Computed values

rSCAN gives the 4H-germanium(0001) surface (6.7 Å thick hydrogen-passivated film) an electron affinity of 4.1 eV.
HSE06 hybrid DFT predicts that a two-dimensional crystal of Ge4H has an electron affinity of 3.7 eV.
PBEsol+D3(BJ) gives the wurtzite aluminium phosphide(11-20) surface [P6_3mc] (9.7 Å thick film) an electron affinity of 3.8 eV.
HSE06 hybrid DFT predicts that a sheet of Zr2TiSnS5Se3 has an electron affinity of 5.7 eV.
HSE06 hybrid DFT gives a two-dimensional crystal of CrAsS4 (remark: not the ground state) an electron affinity of 5.2 eV.
rVV10 gives a two-dimensional crystal of herzenbergite (tin(II) sulfide) (1-layer slab) an electron affinity of 3.3 eV. As measured, SnS (Pnma) has an electron affinity of 3.65 eV (single crystal, 300 K, XPS and IPES).
LAK gives a two-dimensional crystal of alpha-lead monoxide [P4/nmm] (2L) an electron affinity of 2.0 eV.
PBE+D3(BJ) predicts that a two-dimensional crystal of Hf3ZrSe8 [P-3m1] (2L) has an electron affinity of 5.1 eV.
PBE+D4 predicts that the Ca4P2O(100) surface [I4/mmm] (11.1 Å thick film) has an electron affinity of 2.7 eV.
DFT (PBEsol) gives the NaAgCl2(110) surface [P4/mmm] (5.5 Å thick film) an electron affinity of 3.7 eV.
DFT (PBEsol) gives the Ba2AgAuBi2(11-20) surface [P-6m2] (10.0 Å thick film) an electron affinity of 2.8 eV.
DFT-LDA predicts that the (001) surface of MgO [Fm-3m] (6.3 Å film) has an electron affinity of 1.5 eV. As measured, MgO (Fm-3m) has an electron affinity of 1 eV.
r2SCAN meta-GGA gives the Mo3InTe3(0001) surface [P6_3/m] (9.2 Å thick film) an electron affinity of 4.4 eV.
BLYP predicts that the (110) surface of BeSnP2 [I-42d] (7.6 Å film) has an electron affinity of 4.3 eV.
DFT (PBEsol) predicts that the (100) surface of ZrO2 [P42/nmc] (5.4 Å film) has an electron affinity of 2.2 eV. When ZrO2 (phase not stated) is measured, the electron affinity is 2.07 eV.
DFT (PBEsol) predicts that the Hg3SeTe2(100) surface [I-4m2] (4.5 Å thick film) has an electron affinity of 4.1 eV.